Simulation summary

adsorbed Co monomer on Cu(100) stretched biaxially by 1.5% by RPBE (remark: the same calculation in r2SCAN+rVV10 missed its lab check on metal adatoms) => E_ads (vs. isolated atom, negative = bound) -2.658 eV
C (Fd-3m), in uniaxial strain normal to (100), lateral lattice held by PBEsol (remark: past the first instability in r2SCAN) => true tensile stress at 33% strain 219.9 GPa, true tensile stress at 36% strain 227.0 GPa, true tensile stress at 39% strain 228.0 GPa, true tensile stress at 42% strain 225.5 GPa, true tensile stress at 45% strain 218.7 GPa
β-Si3N4(0001) with 6.0 NH2 and 6.0 NH per nm², band of the N-H stretch of hydrogen-bonded NH bonded to Hf and Si (one mode per cell) at the reacting site after the step N-H* + Hf(MeCp)2Me(OMe) → N-Hf(MeCp)2(OMe)* + CH4, 1.5 nm² cell by PBEsol (remark: such values missed their lab check in r2SCAN+rVV10; the product may have lower forms) => harmonic vibrational wavenumber ν̃ 3155 1/cm
unsupported w-ZnO(11-20) film (P6_3mc, 10 cation layers), in-plane lattice relaxed, with areas as cut, bare by r²SCAN+rVV10 (remark: not checked against measurements; the k-mesh can miss a band edge) => electron affinity measured from the bulk EC to the mean of the two surface vacuum levels 5.07 eV
amorphous Al2O3 surface bearing 7.2 OH groups per nm², Mo(CO)6 adsorbed on a full inhibitor layer of (dimethylamino)trimethylsilane (bound by SiMe3(NMe2) + H* → SiC3H9* + C2H7N; 2.7 per nm²), less one molecule per cell,, 1.11 nm² cell by transition-state theory on HSE06-D3(BJ)//r²SCAN+rVV10 (remark: not checked against measurements; one patch of a glass that a learned potential made; the slab has a lower form; with estimated vibrations) => Arrhenius activation energy Ea,des for desorption of the intact molecule, T = 250 °C 0.63 eV, log10[k_des,mol (s⁻¹)] at 150 °C 8.9, log10[k_des,mol (s⁻¹)] at 250 °C 10.3, log10[k_des,mol (s⁻¹)] at 350 °C 11.3
monoclinic HZO (HfZrO4) (Pc), W_Hf defect, net spin 0 μB at charge +2 and 1 μB at charge +1 by HSE06 => charge-state transition level (+/2+) referenced to the VBM 3.06 eV, charge-state transition level (+/2+) under the CBM 2.55 eV
gas-phase dissociative electron attachment e⁻ + AlMe3(OH2) → AlMe2(OH2)⁻ (as loosely held pieces) + CH3 by B2GP-PLYP-D3(BJ)//ωB97X-D3(BJ) (remark: not checked against measurements) => thermochemical reaction threshold ΔE(0 K) 2.85 eV
amorphous HfO2 surface bearing 6.7 OH groups per nm², reaction O-H* + HfCp(NMe2)3 → O-Hf(C5H5)(NMe2)2* + HNMe2 (HfCp(NMe2)3 = (cyclopentadienyl)tris(dimethylamido)hafnium) at a full inhibitor layer of butylamine (bound by BuNH2 + OH* → C4H10N* + H2O; 4.2 per nm²), less one molecule per cell,, 1.19 nm² cell by ωB97M-V//r²SCAN+rVV10 (remark: not checked against measurements; a surface atom is drawn up, over an unknown barrier; one patch of a glass that a learned potential made) => reaction energy from the separated reactants to the adsorbed products -0.22 eV
amorphous InGaZnO4 bearing 6.9 OH groups per square nanometer, surface In atom (bonded to 4 O, and to Cl of the adsorbate; 1.3 Å below the adsorbate-free surface's top heavy atom) beside reacted SiMe3Cl (split into C3H9Si (on O) and Cl (on In)), coverage 0.86 per nm² by r²SCAN+rVV10 (remark: one small patch, and a learned potential made the glass; the surface is metastable, as it has a lower form; other products may be lower) => shortest In–O bond length 2.03 Å, distance from In to its farthest bonded O neighbor 2.20 Å, r(In_surf–Cl_ads) 2.44 Å
monoclinic Al7InN8 (Cm), Ti_i defect, an ordered alloy, with chemical potentials relative to the elements of -3.77 eV for Ti by r²SCAN with HSE06 band edges (remark: a lower state may be missing; not checked against measurements) => E_form at the VBM (q = +2) 2.78 eV, E_form at the VBM (q = +1) 6.50 eV
bare, unpassivated (110) RuAl, C atom (in C4H4S; bonded to H and 2 C, and to Al and Ru of the surface) of reacted thiophene (rearranged), coverage 1.00 per nm² by r²SCAN ΔSCF on r²SCAN+rVV10 geometries (remark: its lab check passed, but had no case like this; other products may be lower) => EB(C 1s) (EF = 0, calibrated to one experimental line) 284.53 eV
CH3CH_ad → CH3_ad + CH_ad on NiSi(010) (Ni/Si-term., b < a < c) by optB88-vdW//rev-vdW-DF2 (remark: the same calculation in rev-vdW-DF2 missed its lab check; the surface itself rearranges) => Ea from the adsorbed reactant 1.72 eV
hexagonal Al9Ni2Sr (P6/mmm), r2SCAN structure by LAK => mean Fermi velocity vF 6.88 ×10⁵ m/s
the gas-phase dissociation SnMeF3 → SnMeF2 + F by r²SCAN-D4//ωB97X-D3(BJ) (remark: not checked against measurements) => bond cleavage energy at 0 K 4.79 eV
the gas-phase dissociative electron attachment e⁻ + FeI(CO) → FeI⁻ + CO by CCSD(T)//ωB97X-D3(BJ) (remark: not checked against measurements) => thermochemical reaction threshold ΔE(0 K) -0.08 eV
cubic gallium antimonide (GaSb) (F-43m), Mn_Ga at the ISF on the (111) plane, charge -1 by r2SCAN (remark: not checked against measurements) => dopant segregation energy at the site closest to the fault plane, taken from the side of the polar fault with the lower dopant energy, negative values meaning segregation is favored -0.014 eV